DFT results

According to r²SCAN+rVV10, the reaction O-Si(OEt)3* + H2O → O-Si(OH)(OEt)2* + EtOH (co-reactant's ligand exchange; following O-H* + Si(OEt)4 → O-Si(OEt)3* + EtOH; the grafted Si is bonded to one O of the surface) on α-cristobalite SiO2(101) with 4.9 single silanols per nm² (1.63 nm² cell) has a Si-O bond length of the newly formed bond in the product of 1.63 Å and a H-O bond length of the newly formed bond in the product of 0.97 Å.